| compound | space group | method | remark | result |
|---|---|---|---|---|
| Zr2NiP | P21/m | r²SCAN | - | crystal elongation from the Wulff construction 1.02; particle flatness (Wulff model) 1.01; weighted surface energy γ̄ (Wulff shape) 1.75 J m-2; ΔE_f (5 nm particle) -0.836 eV per atom; equilibrium crystal shape (ECS) sphericity Ψ 0.89 |
| Li2HgSiSe4 | I-42m | r²SCAN+rVV10 | with most of the surface rearranged | crystal elongation from the Wulff construction 1; particle flatness (Wulff model) 1.07; surface area fraction of the dominant form on the equilibrium crystal shape 52 %; weighted surface energy γ̄ (Wulff shape) 0.48 J m-2; ΔE_f (5 nm particle) -0.735 eV per atom; equilibrium crystal shape (ECS) sphericity Ψ 0.95 |
| Er2Mg3In3 | Pmmm | r²SCAN+rVV10 | - | crystal elongation from the Wulff construction 1.02; particle flatness (Wulff model) 1.06; weighted surface energy γ̄ (Wulff shape) 1.21 J m-2; ΔE_f (5 nm particle) -0.191 eV per atom; equilibrium crystal shape (ECS) sphericity Ψ 0.95 |
| Ba8AuBi5 | I-4 | r²SCAN+rVV10 | - | crystal elongation from the Wulff construction 1.04; particle flatness (Wulff model) 1; weighted surface energy γ̄ (Wulff shape) 0.59 J m-2; ΔE_f (5 nm particle) -0.952 eV per atom; equilibrium crystal shape (ECS) sphericity Ψ 0.97 |
| Ge2S | Cmcm | r²SCAN+D4 | - | crystal elongation from the Wulff construction 1.19; particle flatness (Wulff model) 4.35; surface area fraction of the dominant form on the equilibrium crystal shape 71 %; weighted surface energy γ̄ (Wulff shape) 0.28 J m-2; ΔE_f (5 nm particle) -0.047 eV per atom; equilibrium crystal shape (ECS) sphericity Ψ 0.63 |
| Lu2B4O9 | P-1 | r²SCAN+rVV10 | - | crystal elongation from the Wulff construction 1.079; particle flatness (Wulff model) 1.22; surface area fraction of the dominant form on the equilibrium crystal shape 23 %; weighted surface energy γ̄ (Wulff shape) 1.18 J m-2; ΔE_f (5 nm particle) -3.031 eV per atom; equilibrium crystal shape (ECS) sphericity Ψ 0.90 |
| Y2ReC2 | Pnma | r²SCAN | - | crystal elongation from the Wulff construction 1.07; particle flatness (Wulff model) 1.1; surface area fraction of the dominant form on the equilibrium crystal shape 37 %; weighted surface energy γ̄ (Wulff shape) 1.748 J m-2; ΔE_f (5 nm particle) -0.313 eV per atom; equilibrium crystal shape (ECS) sphericity Ψ 0.92 |
| NaLuO2 | R-3m | r²SCAN | - | crystal elongation from the Wulff construction 1; particle flatness (Wulff model) 1.14; surface area fraction of the dominant form on the equilibrium crystal shape 84.8 %; weighted surface energy γ̄ (Wulff shape) 0.90 J m-2; equilibrium crystal shape (ECS) sphericity Ψ 0.84 |
| LiTa6O15 | Pmc21 | r²SCAN | with most of the surface rearranged | crystal elongation from the Wulff construction 1.43; particle flatness (Wulff model) 1.115; surface area fraction of the dominant form on the equilibrium crystal shape 47 %; weighted surface energy γ̄ (Wulff shape) 0.96 J m-2; ΔE_f (5 nm particle) -2.836 eV per atom |
| Y2Pd6Sn | P-3m1 | r²SCAN+rVV10 | - | crystal elongation from the Wulff construction 1; particle flatness (Wulff model) 1.138; surface area fraction of the dominant form on the equilibrium crystal shape 16 %; weighted surface energy γ̄ (Wulff shape) 1.60 J m-2; ΔE_f (5 nm particle) -0.547 eV per atom; equilibrium crystal shape (ECS) sphericity Ψ 0.97 |
| TaFeP | Pnma | r²SCAN+rVV10 | - | crystal elongation from the Wulff construction 1.02; particle flatness (Wulff model) 1; surface area fraction of the dominant form on the equilibrium crystal shape 38 %; weighted surface energy γ̄ (Wulff shape) 2.898 J m-2; ΔE_f (5 nm particle) -0.482 eV per atom; equilibrium crystal shape (ECS) sphericity Ψ 0.95 |
| SbO(PO4) | C2/c | r²SCAN+rVV10 | - | crystal elongation from the Wulff construction 1.01; particle flatness (Wulff model) 1.246; surface area fraction of the dominant form on the equilibrium crystal shape 41 %; weighted surface energy γ̄ (Wulff shape) 1.27 J m-2; ΔE_f (5 nm particle) -1.860 eV per atom; equilibrium crystal shape (ECS) sphericity Ψ 0.90 |
| V6CrGa | Pm-3 | r²SCAN | - | crystal elongation from the Wulff construction 1; particle flatness (Wulff model) 1; surface area fraction of the dominant form on the equilibrium crystal shape 47 %; weighted surface energy γ̄ (Wulff shape) 2.556 J m-2; ΔE_f (5 nm particle) 0.146 eV per atom; equilibrium crystal shape (ECS) sphericity Ψ 0.98 |
| Nb10C7 | C2/m | r²SCAN+rVV10 | - | crystal elongation from the Wulff construction 1.06; particle flatness (Wulff model) 1.001; surface area fraction of the dominant form on the equilibrium crystal shape 50 %; weighted surface energy γ̄ (Wulff shape) 2.54 J m-2; ΔE_f (5 nm particle) -0.348 eV per atom; equilibrium crystal shape (ECS) sphericity Ψ 0.86 |
| HfZr3N | Pmn21 | r²SCAN | - | crystal elongation from the Wulff construction 1.05; particle flatness (Wulff model) 1.06; surface area fraction of the dominant form on the equilibrium crystal shape 35 %; weighted surface energy γ̄ (Wulff shape) 1.967 J m-2; ΔE_f (5 nm particle) -0.529 eV per atom; equilibrium crystal shape (ECS) sphericity Ψ 0.96 |
| RbScO2 | R-3m | r²SCAN | - | crystal elongation from the Wulff construction 1.12; particle flatness (Wulff model) 1; surface area fraction of the dominant form on the equilibrium crystal shape 85 %; weighted surface energy γ̄ (Wulff shape) 0.48 J m-2; ΔE_f (5 nm particle) -2.870 eV per atom; equilibrium crystal shape (ECS) sphericity Ψ 0.848 |
| Th3Sb4 | I-43d | r²SCAN+rVV10 | - | crystal elongation from the Wulff construction 1; particle flatness (Wulff model) 1; weighted surface energy γ̄ (Wulff shape) 1.16 J m-2; ΔE_f (5 nm particle) -0.851 eV per atom; equilibrium crystal shape (ECS) sphericity Ψ 0.98; relative area of the {100} form in the equilibrium morphology 8 % |
| α-LiGaO2 | - | r²SCAN | - | crystal elongation from the Wulff construction 1; particle flatness (Wulff model) 1.08; surface area fraction of the dominant form on the equilibrium crystal shape 88 %; weighted surface energy γ̄ (Wulff shape) 0.911 J m-2; ΔE_f (5 nm particle) -2.107 eV per atom; equilibrium crystal shape (ECS) sphericity Ψ 0.83 |
| SrTiSi2O7 | Cmcm | r²SCAN+rVV10 | - | crystal elongation from the Wulff construction 1.13; surface area fraction of the dominant form on the equilibrium crystal shape 49 %; weighted surface energy γ̄ (Wulff shape) 1.00 J m-2 |
| SrGe(PO4)2 | C2/m | r²SCAN | - | crystal elongation from the Wulff construction 1.05; particle flatness (Wulff model) 1.44; surface area fraction of the dominant form on the equilibrium crystal shape 61 %; weighted surface energy γ̄ (Wulff shape) 0.75 J m-2; ΔE_f (5 nm particle) -2.466 eV per atom; equilibrium crystal shape (ECS) sphericity Ψ 0.829 |
| Y3Ir | Pnma | r²SCAN | - | crystal elongation from the Wulff construction 1.07; particle flatness (Wulff model) 1.071; surface area fraction of the dominant form on the equilibrium crystal shape 24 %; weighted surface energy γ̄ (Wulff shape) 1.12 J m-2; ΔE_f (5 nm particle) -0.363 eV per atom; equilibrium crystal shape (ECS) sphericity Ψ 0.97 |
| Zr2Ir | I4/mcm | r²SCAN | - | crystal elongation from the Wulff construction 1.04; particle flatness (Wulff model) 1; surface area fraction of the dominant form on the equilibrium crystal shape 35 %; weighted surface energy γ̄ (Wulff shape) 1.91 J m-2; ΔE_f (5 nm particle) -0.431 eV per atom; equilibrium crystal shape (ECS) sphericity Ψ 0.97 |
| Gd3AsS2 | P-3m1 | r²SCAN | - | crystal elongation from the Wulff construction 1; particle flatness (Wulff model) 1.01; surface area fraction of the dominant form on the equilibrium crystal shape 100 %; weighted surface energy γ̄ (Wulff shape) 0.71 J m-2; ΔE_f (5 nm particle) -1.956 eV per atom; equilibrium crystal shape (ECS) sphericity Ψ 0.81 |
| Ba2AgO2Cl2 | I4/mmm | r²SCAN+rVV10 | - | crystal elongation from the Wulff construction 1; particle flatness (Wulff model) 2.31; surface area fraction of the dominant form on the equilibrium crystal shape 52 %; weighted surface energy γ̄ (Wulff shape) 0.54 J m-2; ΔE_f (5 nm particle) -2.209 eV per atom; equilibrium crystal shape (ECS) sphericity Ψ 0.82 |